{"compound": "amorphous Ta2O5 with 4.7 OH per nm²", "system": "reaction [C4H9S]* + Ru(EtCp)2 → EtCp* + [C4H9S]Ru(EtCp) (Ru(EtCp)2 = bis(ethylcyclopentadienyl)ruthenium) at a full inhibitor layer of butanethiol (bound by BuSH + OH* → C4H9S* + H2O; 3.1 per nm²), less one molecule per cell,, 1.27 nm² cell, gas at 10 Pa", "method": "transition-state theory on ωB97M-V//r²SCAN+rVV10", "remark": "not checked against measurements; from a constrained structure, not a true saddle; one patch of a glass that a learned potential made; the products lie above the transition state; the slab has a lower form; with estimated vibrations", "log10 of the net rate per site in s⁻¹, ignoring competing reactions (150 °C)": -17.7, "log10 of the net rate per site in s⁻¹, ignoring competing reactions (250 °C)": -12.4, "log10 of the net rate per site in s⁻¹, ignoring competing reactions (350 °C)": -10.6}